Simulation summary

crystal	case	method	remark	enthalpy at 298 K relative to the separated reactants [kJ/mol]
pre-reaction complex of the gas-phase protolysis Al(CH₃)₃ + (CH₃)₂NNH₂ → Al(CH₃N(CH₃)NH)(CH₃)₂ + CH₄	singlet	r²SCAN-D4//ωB97X-D3(BJ)	not checked against measurements	-113.9
pre-reaction complex of the gas-phase protolysis W(OH)F₅ + H₂O → W(OH)₂F₄ + HF	singlet	ωB97M-V//ωB97X-D3(BJ)	not checked against measurements	-44.3
MoOCl₃···GeH₃Cl product complex formed by gas-phase abstraction from MoOCl₄ by GeH₃	doublet	PW6B95-D3(BJ)//ωB97X-D3(BJ)	not checked against measurements	-251.3
intermediate in the gas-phase formation of Hf(C₂H₅)I₃ and Al(C₂H₅)₂I from HfI₄ and Al(C₂H₅)₃ via ligand exchange	singlet, with both the old and the new bonds	PBE0-D3(BJ)//ωB97X-D3(BJ)	not checked against measurements	-87.8
product complex of the gas-phase ligand exchange Ti(CH3CH(CH3)O)4 + SiH2Cl2 → Ti(CH3CH(CH3)O)3Cl + SiH2ClOCH(CH3)2	singlet	ωB97M-V//ωB97X-D3(BJ)	not checked against measurements	-92.7
intermediate of the gas-phase silylation Rh(acac)(cod) + SiH2Cl2 → Rh(SiHCl2)(cod) + Hacac	singlet, whose only reacting bonds are the old Rh-O and the new Rh-Si; Hacac: acetylacetone (enol), acac: acetylacetonate, cod: 1,5-cyclooctadiene	PW6B95-D3(BJ)//ωB97X-D3(BJ)	not checked against measurements	-14.7
the reactant complex of the gas-phase ligand exchange Zr(CH3)2Cl2 + Al(CH3)3 → Zr(CH3)3Cl + Al(CH3)2Cl	singlet	r²SCAN-D4//ωB97X-D3(BJ)	not checked against measurements	-77.5
the reactant complex of the gas-phase protolysis NiCl2 + CH3CH(CH3)OH → Ni(CH3CH(CH3)O)Cl + HCl	triplet	PBE0-D3(BJ)//ωB97X-D3(BJ)	not checked against measurements	-100.0
the reactant complex of the gas-phase protolysis AlH(CH3)2 + CH3SH → Al(CH3S)(CH3)2 + H2	singlet	r²SCAN-D4//ωB97X-D3(BJ)	not checked against measurements	-66.4
the reactant complex of the gas-phase ligand exchange WH(O)2Cl + AlH3 → WH2(O)2 + AlH2Cl	singlet	r²SCAN-D4//ωB97X-D3(BJ)	not checked against measurements	-122.6
pre-reaction complex of the gas-phase oxidative addition Rh(CH₂CHCH₂)(CO) + HF → RhH(CH₂CHCH₂)F(CO)	singlet	ωB97M-V//ωB97X-D3(BJ)	not checked against measurements	-31.4
pre-reaction complex of the gas-phase oxidative addition NiCl₂ + CH₃OH → NiH(CH₃O)Cl₂	triplet	PBE0-D3(BJ)//ωB97X-D3(BJ)	not checked against measurements	-90.3
entrance-channel complex of gas-phase protonolysis, MoO₂I₂ + (CH₃)₃CNH₂ → MoO₂((CH₃)₃CNH)I + HI	singlet	ωB97M-V//ωB97X-D3(BJ)	not checked against measurements	-78.6
reactant complex of the protolysis reaction WOF₄ + CH₃CH(CH₃)OH → WO(CH₃CH(CH₃)O)F₃ + HF in the gas phase	singlet	PW6B95-D3(BJ)//ωB97X-D3(BJ)	not checked against measurements	-89.6
post-reactive complex for W(CH₃)₂F₄ + Al(CH₃)₃ → W(CH₃)₃F₃ + Al(CH₃)₂F (ligand exchange, gas phase)	singlet	r²SCAN-D4//ωB97X-D3(BJ)	not checked against measurements	-160.5
product complex of the gas-phase reaction Al(CH3CH(CH3)O)(CH3)2 + Si(OH)3(Si(OH)3) → Al(CH3CH(CH3)O)(Si(OH)3)(CH3) + Si(OH)3(CH3)	singlet; second reactant: a molecular model of an oxygen vacancy, which is an Si-Si bond; surface modeled: silica	PW6B95-D3(BJ)//ωB97X-D3(BJ)	not checked against measurements	-143.8